bare GaN(10-10), etch step (*N)2(*NH)GaF → the surface without it + GaF(g) (GaF leaving; once the site has reacted with 1 HF), 0.99 nm² cell by r2SCAN+rVV10 (remark: it's only for a move to another site; the saddle may be that of another motion) -> outward dipole moment of the cell at the TS relative to the unreacted surface 0.25 e Å
amorphous Si2N2O with 1.7 NH2, 3.4 OH and 3.4 NH per nm², etch step (*NH)2(*O)Si(OH) + HCl(g) → (*NH)2SiCl(OH) + *OH (HCl breaking the Si-O back bond), at the Si that starts bonded to O at 1.62, O at 1.66, N at 1.70 and N at 1.73 Å, whose 1.66 Å bond breaks, 1.18 nm² cell by r2SCAN+rVV10 (remark: its edge-sharing tetrahedra may be unusually reactive; one patch of a glass that a learned potential made; one site of one small amorphous model; the surface is metastable, as it has a lower form) -> outward dipole moment of the cell with the products adsorbed, relative to the unreacted surface 0.04 e Å
symmetric-dimer (2×1) reconstruction of bare diamond(100), etch step XeF2(g) → F (on 1 C) + XeF (on 1 C) (XeF2 breaking its Xe-F bond), 1.01 nm² slab model by r2SCAN+rVV10 (remark: r2SCAN+rVV10's magnetism here may be an artefact) -> outward dipole moment of the cell at the TS relative to the unreacted surface -0.21 e Å, Hirshfeld charge on the reacting C atom at the transition state 0.03 e, Hirshfeld charge on the reacting Xe atom at the transition state 0.49 e, Hirshfeld charge on the reacting F atom at the transition state -0.24 e, outward dipole moment of the cell with the products adsorbed, relative to the unreacted surface -0.64 e Å
Si(001) 2x1 (rest of the surface covered with Cl), reaction F* + H* → HF(g) (recombinative desorption) at the two atoms of one dimer (Si-F and Ge-H), lateral cell size 2.36 nm² by r2SCAN+rVV10 -> outward dipole moment of the cell at the transition state relative to the unreacted surface 0.11 e Å, Hirshfeld charge on the reacting Si atom in the transition state 0.14 e, Hirshfeld charge on the reacting Ge atom in the transition state -0.07 e, Hirshfeld charge on the reacting F atom in the transition state -0.07 e, Hirshfeld charge on the reacting H atom in the transition state 0.12 e, outward dipole moment change Δμ per cell after the reaction step, relative to the surface before it, excluding any gas-phase product 0.04 e Å
Ge(110), with one H on each top Ge atom, etch step (*Ge)(*GeH)2Ge• + CHF3(g) → (*Ge)(*GeH)2GeF + CHF2(g) (the dangling bond taking F from CHF3), 1.36 nm² cell by r2SCAN+rVV10 -> outward dipole moment of the cell at the TS relative to the unreacted surface 0.04 e Å, Hirshfeld charge on the reacting Ge atom at the transition state 0.11 e, Hirshfeld charge on the reacting C atom at the transition state 0.21 e, Hirshfeld charge on the reacting F atom at the transition state -0.20 e, outward surface dipole change per cell from before to after the step, with any gas-phase product removed -0.14 e Å
(2×1) Si(100) with one hydrogen atom chemisorbed on each atom of the surface dimers, etch step (*Si)2(*SiH)SiH + F2(g) → (*Si)2SiHF + *SiHF (F2 breaking the Si-Si dimer bond; biaxially strained by +2%), 1.23 nm² slab model by r2SCAN+rVV10 -> outward surface dipole change per cell from before to after the step, with any gas-phase product removed -0.21 e Å
α-cristobalite SiO2 cut along the (101) plane and hydroxylated to 4.9 Q³ Si–OH groups per nm², etch step (*O)TiF3 + H2O(g) → *OH + TiF3(OH)(g) (H2O breaking the last Ti-O back bond; once the site has reacted with 2 HF; Ti in place of the reacting Si atom; the site also has a dative bond to *OH), 1.63 nm² slab model by r2SCAN+rVV10 -> outward surface dipole change per cell from before to after the step, with any gas-phase product removed 0.10 e Å
hydroxylated wurtzite ZnO(10-10), with 3.0 terminal OH, 3.0 bridging OH and 3.0 H2O per nm², etch step *Zn + *OH + HF(g) + HF(g) → *Zn-F + HF(g) + H2O(g) (HF turning OH into H2O, with a second HF as the proton's relay), 1.34 nm² slab model by r2SCAN+rVV10 -> outward surface dipole change per cell from before to after the step, with any gas-phase product removed -0.22 e Å